Calculated properties

Task: estimate the r²SCAN+rVV10 result for V(NMe2)4 adsorbed on α-cristobalite SiO2(101) with 4.9 single silanols per nm² (coverage 0.61 per nm², intact) (remark: this method missed its lab check; at best metastable, as a reacted form is lower in r2SCAN+rVV10).
Answer: adsorption energy, negative when adsorption is favourable -0.98 eV